r2SCAN run on Cs4Ca4AsPSb2 in No. 39 finished: formation energy per atom = -1.01 eV/atom
SCAN run on fcc argon, at 1.5 GPa (remark: doubtful) finished: directionally averaged hole effective mass (harmonic mean) = 2.198 m_e
LDA run on Ti8CdCu3 in No. 12 finished: mean density of states in a window of roughly ±0.4 eV centred on EF = 0.944 states/eV per atom
SG4 run on MgIrLi2 in I4/mmm (remark: doubtful: the k-mesh, or the interpolation on it, may be too coarse) finished: mean density of states in a window of roughly ±0.2 eV centred on EF = 0.482 states/eV per atom, Fermi-surface average of vF = 4.425 10⁵ m/s
HSE06 run on ZrCoGa2 in No. 63 finished: incompressibility = 151 GPa
r2SCANh run on Al4CO4 (aluminium tetraoxycarbide) in No. 36 finished: computed smallest valence-to-conduction band gap at the same k-point = 5.198 eV, median optical transition energy = 10.57 eV
PBEsol run on Pt3Te2 in R32 finished: average volume per atom = 20.8 A^3/atom
r2SCAN run on Hf2ZrNi4Si4 in No. 71, ε_[001] = +2%, uniaxial finished: largest Ni–ligand distance in the first coordination shell = 2.823 Å, ⟨ε⊥⟩ = -0.429 %
MN15-L run on Li4CdN2 in No. 12 finished: directionally averaged hole effective mass (harmonic mean) = 1.191 m_e, median optical transition energy = 3.839 eV
PBEsol run on Pd3Cd in P63/mmc finished: mean density of states in a window of roughly ±0.2 eV centred on EF = 1.029 states/eV per atom
M08-HX run on ordered RbTe0.75Se0.25 in No. 6, (001) in-plane biaxial strain of +3%, no out-of-plane cell relaxation finished: computed band gap = 3.86 eV
PBEsol run on InTe, sheet finished: ionization energy = 5.49 eV